Simulation summary

| crystal | case | functional | remark | common logarithm of the forward reaction rate coefficient (per second, from the adsorbed state) at 250 °C |
|---|---|---|---|---|
| a-Si3N4 with 4.3 NH2/nm² and 4.3 NH/nm² | reaction Ru(tmm)(CO)3 → Ru(tmm)(CO)2* + CO (Ru(tmm)(CO)3 = tricarbonyl(trimethylenemethane)ruthenium) at a full inhibitor layer of hexafluoroacetylacetone (enol) (bound by Hhfac + NH2* → C5HO2F6* + NH3; 1.7 per nm²), cell footprint 1.16 nm², gas pressure set to 10 Pa | transition-state theory on rev-vdW-DF2//r2SCAN+rVV10 | not checked against measurements; an unconfirmed saddle; its edge-sharing tetrahedra may be unusually reactive; one patch of a glass that a learned potential made; the slab has a lower form; with estimated vibrations | -11.3 |